Calculated properties

SiO2 [P6222] was studied in MACE-MPA-0 (machine-learned potential), where its relative energy vs. the P41212 polymorph equals 12.18 meV per atom.